Calculated properties

According to B3LYP-D4/C-PCM with no outer waters, the aqueous species TiF7³⁻ (pentagonal bipyramid, spin multiplicity 1) has a shortest Ti–F bond length of 1.898 Å and a maximum Ti–F bond length of 1.997 Å.